Computed values

a-(Si0.61Zr0.39)O2; r²SCAN+rVV10 (remark: a learned potential made the glass); electronic contribution to the dielectric constant 2.94; relative permittivity ε_r (static) 8.53
a-Se-S-As (29 at.% S and 13 at.% As, balance Se); r²SCAN+rVV10 (remark: a learned potential made the glass); electronic contribution to the dielectric constant 6.54; relative permittivity ε_r (static) 8.68
a-(Zr0.49Si0.35Hf0.16)O2; r²SCAN+rVV10 (remark: a learned potential made the glass); electronic contribution to the dielectric constant 3.75; relative permittivity ε_r (static) 14.9
amorphous Sn59Zn41 oxide; r²SCAN+rVV10 (remark: a learned potential made the glass); electronic contribution to the dielectric constant 4.29; relative permittivity ε_r (static) 15.2